the (001) Ti2GeO6 surface (space group No. 136) (13.2 Å film) was studied in HISS, where its theoretical lowest direct band-gap energy E_dir equals 3.855 eV.
BaSn5Te6 (space group C2/m) was studied in sX-LDA, where its theoretical lowest direct band-gap energy E_dir equals 0.673 eV.
Within HISS, the (110) surface of MgZrN2 (space group I41/amd) (14.1 Å film) is found to have a theoretical lowest direct band-gap energy E_dir of 2.384 eV.
the (001) CdSnGe2O6 surface (space group No. 15) (7.9 Å film) was studied in HSE06, where its theoretical lowest direct band-gap energy E_dir equals 2.443 eV.